First-principles data

RuSi (Pm-3m), Li migration by the vacancy mechanism, on Si's site, paired with a vacancy of Si
functional: optB86b-vdW on r²SCAN geometries
remark: the same calculation in r2SCAN missed its lab check; may not be converged with the cell's size
Q at fixed vacancy concentration: 2.49 eV

ZrN (Fm-3m), vacancy-mediated Ir diffusion, replacing zirconium, with a zirconium-site vacancy as its partner
functional: PBEsol on r²SCAN geometries
remark: the same calculation in r2SCAN missed its lab check
Q at fixed vacancy concentration: 2.53 eV